First-principles data

hexagonal CuScO₂(112̄0) on a tetragonal AgAlS₂(101) substrate by r2SCAN+rVV10 with HSE06 band edges -> VBO (CuScO₂ − AgAlS₂) 0.0907 eV, CBO (CuScO₂ − AgAlS₂) 0.551 eV
cubic Pt(100) grown on rhombohedral RbDyO₂(101̄1) by r2SCAN+rVV10 (remark: this method failed a lab check: work of separation) -> ideal work of separation (W_sep) 1.01 J m⁻²
cubic MgS(100) on a cubic ZnSe(100) substrate by r2SCAN+rVV10 with HSE06 band edges -> VBO (MgS − ZnSe) -1.26 eV, CBO (MgS − ZnSe) 0.233 eV
P-3m1 Ta2C(01-11) on F-43m ZnS(110) by r2SCAN+rVV10 with HSE06 band edges (remark: this method failed a lab check: a barrier's change between two metals on one substrate) -> n-type barrier height 0.953 eV, p-type barrier height 2.45 eV
tetragonal CdZnTe₂(112) [zincblende (110)] on a rhombohedral KSmS₂(101̄4) substrate by r2SCAN+rVV10 with HSE06 band edges (remark: 4f levels left out) -> VBO (CdZnTe₂ − KSmS₂) 1.03 eV, CBO (CdZnTe₂ − KSmS₂) -0.527 eV
cubic TbHg(110) grown on monoclinic YNbO₄(010) by r2SCAN+rVV10 (remark: this method failed a lab check: work of separation) -> ideal work of separation (W_sep) 1.19 J m⁻²
tetragonal RuO₂(100)/cubic CdO(100) interface by r2SCAN+rVV10 with HSE06 band edges (remark: this method failed a lab check: a barrier's change between two metals on one substrate) -> n-type barrier height -0.268 eV, p-type barrier height 1.15 eV
orthorhombic LaTiN₂ (lanthanum titanium nitride) (Pmmn) by r²SCAN -> r2SCAN work of adhesion to Cu(111) 1.72 J m⁻², interfacial energy with Cu(111) (r2SCAN) 1.05 J m⁻², adhesion-to-cohesion ratio for contact with copper (111) at the r²SCAN level 0.55
Hf4C3N (R-3m) by r²SCAN -> formation energy -1.3 eV atom⁻¹
cubic BaSe(100) grown on cubic CaF₂(111) by r2SCAN+rVV10 -> ideal work of separation (W_sep) 0.375 J m⁻², minimum distance across the interface d_min 2.70 Å, interface dipole -0.0234 eV
tetragonal HfO₂(001) grown on orthorhombic CaSnO₃(010) by r2SCAN+rVV10 -> ideal work of separation (W_sep) 1.93 J m⁻², minimum distance across the interface d_min 2.01 Å, interface dipole 1.35 eV
hexagonal perovskite Ba₅Nb₄O₁₅ by r²SCAN -> density ρ 6.24 g/cm3, energy above the lowest-energy combination of other phases -42 meV atom⁻¹, cohesive energy 6.48 eV atom⁻¹
BiITe on In2Se3-oct by r2SCAN+rVV10 with HSE06 band edges (remark: this method failed a lab check: barrier for holes) -> VBO (In₂Se₃-oct − BiITe) -0.989 eV
Pm-3m SrTiO3(100) on Fd-3m MgIn2S4(100) by r2SCAN+rVV10 -> ideal work of separation (W_sep) 0.585 J m⁻², minimum distance across the interface d_min 2.11 Å, interface dipole -3.05 eV
hexagonal LaCu₂(101̄0) grown on hexagonal MgTe(101̄0) by r2SCAN+rVV10 -> minimum distance across the interface d_min 2.58 Å, interface dipole -0.567 eV
P63/mmc K3P(10-10) on F-43m GaAs(110) by r2SCAN+rVV10 -> ideal work of separation (W_sep) 0.544 J m⁻², minimum distance across the interface d_min 2.48 Å, interface dipole -2.54 eV
Ge/Si₀.₀₃₁₂₅Ge₀.₉₆₈₇₅, strained to Si₀.₇₅Ge₀.₂₅ (110) by HSE06 + spin-orbit coupling -> CBO (Si₀.₀₃₁₂₅Ge₀.₉₆₈₇₅ − Ge) -0.00290 eV, VBO (Ge − Si₀.₀₃₁₂₅Ge₀.₉₆₈₇₅) 0.0413 eV, calculated energy gap of Ge 0.432 eV, calculated energy gap of Si₀.₀₃₁₂₅Ge₀.₉₆₈₇₅ 0.471 eV
cubic GaSb(110) grown on cubic ErNiSb(110) by r2SCAN+rVV10 -> ideal work of separation (W_sep) 1.94 J m⁻², minimum distance across the interface d_min 2.63 Å, interface dipole 0.447 eV
rhombohedral Ba₂BiSbO₆(101̄1) on a rhombohedral Al₄C₃(0001) substrate by r2SCAN+rVV10 with HSE06 band edges -> VBO (Ba₂BiSbO₆ − Al₄C₃) -0.507 eV, CBO (Ba₂BiSbO₆ − Al₄C₃) 0.0517 eV
cubic intermetallic Zr₄MoZn₃ (Im3̄m), partner: MgO(001), face: (1 0 0) by a learned potential, on a structure that it relaxed and DFT didn't -> MLIP work of adhesion to MgO(001) (MLIP-relaxed structure, no DFT relaxation) 0.60 J m⁻², W_ad/W_coh with MgO(001) (MLIP energies and geometry, not DFT-relaxed) 0.14
RuAl(110) in contact with Al-terminated LiAlO₂(101) by r2SCAN+rVV10 -> separation between the metal and substrate slabs 1.57 Å
vertical Mo₀.₂₅W₀.₇₅Te₂/WSSe heterostructure of monolayers by HSE06 with r2SCAN's spin-orbit shift -> calculated energy gap of WSSe 1.90 eV, calculated energy gap of Mo₀.₂₅W₀.₇₅Te₂ 1.22 eV
WS2 on MoSTe by HSE06 with r2SCAN's spin-orbit shift -> calculated energy gap of MoSTe 1.49 eV, calculated energy gap of WS₂ 2.04 eV
rhombohedral NaInS₂(101̄4) grown on hexagonal WSe₂(0001) by r2SCAN+rVV10 -> ideal work of separation (W_sep) 0.308 J m⁻², minimum distance across the interface d_min 3.48 Å, interface dipole 0.0283 eV
cubic GaAs(111)B on a rhombohedral RbSmO₂(101̄4) substrate by r2SCAN+rVV10 with HSE06 band edges (remark: 4f levels left out) -> VBO (GaAs − RbSmO₂) 2.17 eV, CBO (GaAs − RbSmO₂) -1.41 eV
hexagonal Ti₂AlC(0001)/orthorhombic BaZnOS(010) interface by r2SCAN+rVV10 with HSE06 band edges (remark: this method failed a lab check: a barrier's change between two metals on one substrate) -> n-type barrier height 0.537 eV, p-type barrier height 2.84 eV
rhombohedral Sr₃P₂O₈(0001) grown on orthorhombic BeO₂H₂(011) by r2SCAN+rVV10 -> ideal work of separation (W_sep) 0.508 J m⁻², minimum distance across the interface d_min 1.34 Å, interface dipole -0.693 eV
P3121 Te(10-10) on P-3m1 SrMg2As2(10-11) by r2SCAN+rVV10 with HSE06 band edges -> VBO (Te − SrMg₂As₂) 0.277 eV, CBO (Te − SrMg₂As₂) -1.17 eV
orthorhombic GeSe(100) on an orthorhombic CuSbS₂(001) substrate, fit 2 by r2SCAN+rVV10 with HSE06 band edges -> VBO (GeSe − CuSbS₂) 0.593 eV, CBO (GeSe − CuSbS₂) 0.285 eV
tetragonal BaMoO₄(001) grown on orthorhombic LaYO₃(100) by r2SCAN+rVV10 -> ideal work of separation (W_sep) 0.964 J m⁻², minimum distance across the interface d_min 2.39 Å, interface dipole 0.0150 eV
rhombohedral ordered Sn₀.₈Ge₀.₂Te₀.₈Se₀.₂ (R3m) by an estimate of the branch point (r2SCAN+rVV10) -> branch-point energy E_BP above the valence-band edge -0.55 eV
hexagonal TaGe₂(0001)/orthorhombic As₂O₅(101) interface by r2SCAN+rVV10 with HSE06 band edges (remark: this method failed a lab check: a barrier's change between two metals on one substrate) -> n-type barrier height 0.295 eV, p-type barrier height 3.49 eV